Calculated properties

crystal	space group	case	experiment	functional	theoretical band gap [eV]
Ti2CrCoPt2Al2	Pmmm	-	-	v2-sregTM	0.00
CsCl-type NiTi	-	at 16 GPa	NiTi (austenite, Pm-3m) at ambient pressure: band gap = 0 eV (metallic, no gap)	HSE06	0.00
HfPd₇	Fm-3m	-	-	r²SCAN	0.00
LaPt₃B	P4mm	-	-	SCAN	0.00
Al₃Ni₄	I4/mmm	-	-	HSE06	0.00
TaTi₂Se₄Te₂	P3m1	-	-	HSE06+D3(BJ)	0.00
stannite-type Cu₂CdGeTe₄	-	-	-	HSE06	0.67
Sn₂GeS₆	P-3m1	-	-	vdW-DF3-opt1	0.50
hafnium(IV) silicate	F-43m	+1.2% [110] uniaxial strain	unstrained HfSiO4 (amorphous): band gap = 6.0 eV	r²SCAN	5.33
triiron boride	Pnma	+1% [001] uniaxial strain	-	HSE06	0.00
K₂CdGeSe₃S	Cm	-	-	LDA	1.93
NbWRu₂Rh₂	Imm2	cell parameters taken from NbWRu₂Co₂	-	HSE06	0.00
MoMn₃Te₈	R-3m	-	-	HSE06	0.00
Fe₄Co₄PtNi	Amm2	-3% [001] uniaxial strain	-	r²SCAN	0.00
SnMoS₄	P2/m	-	-	SOGGA	0.00
Pt₅NiAl₆	Cmmm	-	-	PBEsol	0.00